formula & symmetry & case & method & remark & surface energy [J/m^2] & experiment \\
\hline
Mn3Ge & Pm-3m & (111) surface, 10.4 Å film & PET-OMat-S (machine-learned potential) & - & 1.69 & - \\
CdGeP2 chalcopyrite(110) slab & - & 6.1 Å film & r2SCAN & doubtful: it includes the strain energy of another functional's geometry & 0.74 & - \\
ScZrGa2(110) slab & Pmmm & 4.8 Å film & PET-OMAD-S (machine-learned potential) & - & 1.46 & - \\
LiInO2 & R-3m & (11-20) surface, 4.8 Å film & LDA & doubtful: it includes the strain energy of another functional's geometry & 1.66 & - \\
PtPdGeSi & Pmn21 & (100) surface, 7.1 Å film & PBEsol & - & 1.53 & - \\
PtNiGeSi(010) slab & Pmc21 & 17.7 Å film & PBEsol & - & 1.97 & - \\
Ti2CN(110) slab & P4/mmm & 4.3 Å film & LDA & doubtful: it includes the strain energy of another functional's geometry & 2.12 & - \\
V2B3(001) slab & Cmcm & 8.9 Å film & PET-OMat-S (machine-learned potential) & - & 3.64 & - \\
YCuAs2 & P4/nmm & (100) surface, 7.7 Å film & PBEsol & - & 1.27 & - \\
roquesite (CuInS2) & - & (110) surface, 5.9 Å film & revPBE & - & 0.36 & - \\
RuNiGe2(100) slab & P21 & 9.5 Å film & PBE & - & 1.40 & - \\
CuGaSTe(11-20) slab & R3m & 4.0 Å film & AM05 & doubtful: it includes the strain energy of another functional's geometry & 0.25 & - \\
scheelite-type AgO4I(001) slab & - & 11.7 Å film & r2SCAN & - & 0.28 & - \\
NiTeSe(11-20) slab & P3m1 & 7.5 Å film & PBEsol & - & 0.79 & - \\
Sn2SSe(100) slab & Pmn21 & 8.2 Å film & PBE & - & 0.31 & - \\
LaNiSi & I41md & (100) surface, 10.5 Å film & r2SCAN & - & 1.38 & - \\
InGaNSb & P3m1 & (11-20) surface, 7.8 Å film & MACE-MPA-0 (machine-learned potential) & - & 0.23 & - \\
MgO(110) slab & - & 19.3 Å film & LDA & doubtful: it includes the strain energy of another functional's geometry & 2.63 & MgO (Fm-3m): mean surface energy = 1 J/m² (298 K, in vacuum or inert gas) \\
Ta2O5(010) slab & Pmmn & 19.7 Å film & PW91 & doubtful: it includes the strain energy of another functional's geometry & 0.71 & - \\
Nb(111) slab & - & 6.7 Å film & rev-vdW-DF2 & doubtful: it includes the strain energy of another functional's geometry & 2.70 & Nb (Im-3m): mean surface energy = 2.1 J/m² (high temperature, printed temperature unit doubtful) \\
NiAgAl2 & R3m & (11-20) surface, 7.1 Å film & PBE & - & 1.10 & - \\
orthorhombic tridymite (SiO2) & C2221 & (110) surface, 4.4 Å film & PBEsol & doubtful: it includes the strain energy of another functional's geometry & 0.53 & SiO2 (amorphous): mean surface energy = 0.259 J/m² (296 K, heat of solution) \\
Li3Sb(111) slab & Pm-3m & 11.8 Å film & LDA & - & 0.49 & - \\
HfZrO4(010) slab & P21/m & 7.1 Å film & PBE & doubtful: it includes the strain energy of another functional's geometry & 1.02 & - \\
NiSi2 & Fm-3m & (111) surface, 15.6 Å film & r2SCAN & doubtful: it includes the strain energy of another functional's geometry & 1.11 & - \\
Ni2GeSi(100) slab & Pmn21 & 5.1 Å film & MACE-MPA-0 (machine-learned potential) & - & 1.59 & - \\
InAlO3 & P63/mmc & (10-10) surface, 8.5 Å film & LDA & doubtful: it includes the strain energy of another functional's geometry & 1.21 & - \\
RbKS3 & Cmc21 & (100) surface, 7.4 Å film & PBEsol & - & 0.26 & - \\
Mg4S2SeTe(11-20) slab & P3m1 & 6.3 Å film & PBEsol & - & 0.46 & - \\
FeCoNiAl(110) slab & P4mm & 8.1 Å film & PBEsol & - & 2.00 & - \\
InSb(110) slab & - & 9.3 Å film & LDA & doubtful: it includes the strain energy of another functional's geometry & 0.51 & - \\
Ag(001) slab & - & 8.1 Å film & r2SCAN & - & 1.00 & Ag (Fm-3m): mean surface energy = 1.14 J/m² (crystal-vapour) \\